Simulation summary

## CuNb4Ti (P4/nmm, #129)
r2SCAN meta-GGA results
r2SCAN logarithmically averaged phonon energy ħω_log: 13.3 meV
defect-free London length λ_L with the r2SCAN functional: 52 nm
coherence length ξ of the defect-free superconductor calculated with the r2SCAN functional: 18 nm
relative spread of the superconducting gap Δ_k across the Fermi surface in r2SCAN: 32 %
electron–phonon coupling constant times mean square phonon energy in r2SCAN: 339 meV²
B_c(0 K): 247 mT